Computed values

ordered CsNa$_{1.5}$Li$_{0.5}$P (No. 6) was studied in HSE06, where its atomic volume equals 30.3 Å³ per atom.
As measured, unstrained GeBi4Te7 (P-3m1) has a band gap of 0.22 eV (0 K). Within HLE17, GeBi4Te7 (P-3m1) (-3% biaxial strain in the (0001) plane) is found to have a calculated E$_{gap}$ of 1.06 eV.